Within r²SCAN+rVV10, triclinic CaBi30TcSe40S8 (P1) (remark: the magnetic order is undecided) is found to have a magnetization M of 0.04 μB per atom.
LaV2CP2 (P4/mmm) was studied in r2SCAN meta-GGA, where its magnetization M equals 0.00 μB per atom.
Nb$_{16}$Co$_{15}$Ge$_{16}$ (I$\bar{4}$3m, cubic) was studied in r2SCAN meta-GGA, where its magnetization M equals 0.00 μB per atom.
Within r²SCAN+rVV10, LiMg$_{4}$InO$_{6}$ (P4/nmm, tetragonal) is found to have a magnetization M of 0.00 μB per atom.
NiPt2P6 (Pbca) was studied in r2SCAN meta-GGA, where its magnetization M equals 0.00 μB per atom.
Pt6Pb2Si (P-62m) was studied in r2SCAN meta-GGA, where its magnetization M equals 0.00 μB per atom.
W4TeS7 (R3m) was studied in r²SCAN+D4, where its magnetization M equals 0.00 μB per atom.
Pd3Au7 (P3) was studied in r2SCAN meta-GGA, where its magnetization M equals 0.00 μB per atom.
CdBeTe$_{2}$ (P4$_{1}$2$_{1}$2, tetragonal) was studied in r²SCAN+rVV10, where its magnetization M equals 0.00 μB per atom.
Ta2CP (P63/mmc) was studied in r2SCAN meta-GGA, where its magnetization M equals 0.00 μB per atom.
Within r²SCAN+rVV10, In9S8 (R3m) is found to have a magnetization M of 0.00 μB per atom.
beryllium fluoride (Cmcm, orthorhombic) was studied in r²SCAN+rVV10, where its magnetization M equals 0.00 μB per atom.
Within HSE06 hybrid DFT, AlTaN$_{2}$ (P6$_{3}$/mmc, hexagonal) is found to have a magnetization M of 0.00 μB per atom.
FeW$_{4}$(N$_{2}$)$_{2}$(N$_{3}$)$_{22}$Br (P1, triclinic) was studied in r²SCAN+rVV10, where its magnetization M equals 0.01 μB per atom.
MoSi2-type Hf2Cu (I4/mmm) was studied in r2SCAN meta-GGA, where its magnetization M equals 0.00 μB per atom.
Hf2NbCo3 (R-3m) was studied in r2SCAN meta-GGA, where its magnetization M equals 0.00 μB per atom.